First-principles data

amorphous HfO2 surface with an OH density of 6.7 nm⁻², reaction [I]* + HfCp(NMe2)3 → NMe2* + [I]Hf(C5H5)(NMe2)2 (HfCp(NMe2)3 = (cyclopentadienyl)tris(dimethylamido)hafnium) at a full inhibitor layer of iodoethane (bound by EtI → C2H5* + I*; 1.7 per nm²), less one molecule per cell,, 1.19 nm² cell by HSE06-D3(BJ)//r²SCAN+rVV10 (remark: not checked against measurements; one patch of a glass that a learned potential made) => ΔE‡ relative to the separated reactants 0.23 eV, activation energy from the adsorbed state 1.86 eV
Cl⁺ fragment ion production via e⁻ + SnFCl → SnF + Cl⁺ + 2e⁻ in the gas phase by CCSD(T)//ωB97X-D3(BJ) (remark: not checked against measurements) => minimum energy thermochemically required for the reaction at 0 K 16.92 eV
clean ruthenium (0001) surface, reaction Ru(cymene)(chd) → C16H21Ru* + H* (by C-H scission; Ru(cymene)(chd) = (1,3-cyclohexadiene)(p-cymene)ruthenium) at a full inhibitor layer of acetylacetone (enol) (bound by Hacac → C5H7O2* + ½ H2; 2.5 per nm²), 1.57 nm² cell by optB88-vdW//r²SCAN+rVV10 (remark: not checked against measurements; the inhibitors move aside, over an unknown barrier) => ΔE‡ relative to the separated reactants 0.85 eV, activation energy from the adsorbed state 2.08 eV, ΔE_TS, inhibited minus uninhibited surface, each at its best site 2.59 eV
non-crystalline In–Ga–Zn oxide with [In]:[Ga]:[Zn] = 2:1:2, Zn atom (bonded to 4 O at 1.92 to 2.06 Å), defect-free, quenched sample 3 by HSE06 on r²SCAN geometries (remark: such values missed their lab check; a learned potential made the glass) => nuclear quadrupole coupling constant C_Q of ⁶⁷Zn 20.1 MHz
CH2CHCHCHCHCHCC* → CHCHCHCC* + CH2CHCH* on Cu(111) by RPBE//rev-vdW-DF2 (remark: not checked against measurements) => energy change of the surface reaction, each species adsorbed on its own 1.48 eV
CoSi2 in Fm-3m, #225, fluorite-type structure, under a constant hydrostatic tension of 2 GPa, in tension along [111], other stresses relaxed, stress and strain counted from the hydrostatic state by r2SCAN meta-GGA (remark: the structure may change to another form before the highest stress) => interatomic distance for the most elongated Si–Si neighbor pair under 22.5% tensile strain 3.109 Å
a-Si3N4 with an areal density of 4.3 per nm² for NH2 and 4.3 per nm² for NH, MoO2Cl2 adsorbed on a full inhibitor layer of HCOOH (bound by HCOOH + NH2* → CHO2* + NH3; 4.3 per nm²), 1.16 nm² cell, gas at 10 Pa by transition-state theory on r²SCAN+rVV10 (remark: not checked against measurements; one patch of a glass that a learned potential made; the slab has a lower form; with estimated vibrations) => log10(equilibrium coverage) of the molecularly adsorbed species at 400 °C, as a fraction of sites and with reactions neglected -6.8
HF2⁻ attack in aqueous solution that breaks the Si–Si bond of Si(OH)F-Si on a (100)-type edge of a ten-atom silicon cage passivated with hydrogen, 3 further explicit waters, etchant at 1 mol/L, associative path by ωB97M-V/SMD//B3LYP-D4 (remark: this method missed its lab check; the change with temperature is unreliable) => activation free energy at 80 °C (largest rise from the reactants or any earlier minimum) 38.2 kJ mol⁻¹, log10 of the reaction rate per bond in 1/s from the Eyring equation at 80 °C with 1 M etchant 7.2
Al2O3/GaN(0001) interface with a nearby oxygen vacancy, 3.1 Å into the amorphous Al2O3 from interface 1, the Ga face, (0001), of GaN against Al2O3, at a site bonded to 3 Al by HSE06 hybrid DFT (remark: one site in one model; this method missed its lab check) => isotropic Al-27 hyperfine coupling constant of the atom with the largest spin density, charge state +1 762.9 MHz
cubic BAs in F-43m, #216, point defect Cr(B), charge +1, 2 unpaired electrons by r2SCAN meta-GGA => Cr self-force constant (same in all directions) 17.3 eV/Å²
cubic diamond (C), point defect F(C), charge +2, 1 unpaired electron, no free-carrier scattering, 1e20 defects/cm³ by PBEsol (partly with r²SCAN force constants) + T-matrix and Boltzmann transport (remark: the same calculation in r2SCAN missed its lab check on dopants that give free carriers; leaves out scattering by the defect's spin or reorientation; from a small supercell, whose images affect the defect strongly; rough, as a distortion around the defect is nearly unstable; rough, as it relaxed to another structure than r2SCAN's; that move may be an artifact of one k-point) => κ_lat at 300 K with boundary scattering (L = 20 nm) 62.8 W m⁻¹ K⁻¹, κ_lat at 300 K with boundary scattering (L = 100 nm) 166 W m⁻¹ K⁻¹, κ_lat at 300 K with boundary scattering (L = 1000 nm) 326 W m⁻¹ K⁻¹
SiO2 layer on Si0.75Ge0.25(001) strained to match silicon in-plane, Si dangling bond (backed by two Si and one Ge, a model of the Pb1 centre) near the interface, 1.0 Å into the Si0.75Ge0.25 from interface 1, total charge 0, reaction: Si-H → bare Si + H in a nearby bond by HISS + transition-state theory with a kT/h prefactor (remark: one path at one site in one model; the same calculation in HSE06 missed its lab check) => log10 of the ZPE-corrected forward rate constant in s⁻¹ at 125 °C -23.5, log10 of the ZPE-corrected forward rate constant in s⁻¹ at 400 °C -8.4, base-10 logarithm of the reverse rate constant (s⁻¹) including zero-point energy at 125 °C 4.3, base-10 logarithm of the reverse rate constant (s⁻¹) including zero-point energy at 400 °C 8.1